Simulation summary

Within vdW-DF3-opt2, PdWTe₃Se (P3m1, No. 156) is found to have a ΔE_f of 0.00 eV per atom.

Within PBEsol, Al₈N₃As₄Sb (P3m1, No. 156) is found to have a ΔE_f of -0.36 eV per atom.

AlCdNO (Pmc2₁, No. 26) was studied in r2SCAN, where its ΔE_f equals -1.52 eV per atom.

Within r2SCAN, Pb₂Y₅O₁₂ (C2/m, No. 12) is found to have a ΔE_f of -2.82 eV per atom.

Within vdW-DF-cx, Co₈Ir (I4/mmm, No. 139) (remark: doubtful: it includes the strain energy of another functional's geometry) is found to have a ΔE_f of 0.04 eV per atom.

Na2ZrF6 (P-31m) was studied in PBEsol, where its ΔE_f equals -3.37 eV per atom.

Within MACE-MPA-0 (machine-learned potential), Fe₃MoB₄ (P1̄, No. 2) is found to have a ΔE_f of -0.33 eV per atom.

BiIn₄As₂Sb (C222, No. 21) (C222 order) was studied in PBEsol, where its ΔE_f equals -0.07 eV per atom.

AgLiSc₂Te₄ (Ima2, No. 46) was studied in r2SCAN, where its ΔE_f equals -1.14 eV per atom.

C₆Al₂Cl₁₀N₂S₄ (P1̄, No. 2) was studied in rVV10, where its ΔE_f equals -0.65 eV per atom.

AlYCO (R3̄m, No. 166) was studied in HSE06 (remark: doubtful: it includes the strain energy of another functional's geometry), where its ΔE_f equals -1.81 eV per atom.

Within RPA@r2SCAN, GaSCl (P2₁/m, No. 11) is found to have a ΔE_f of -1.09 eV per atom.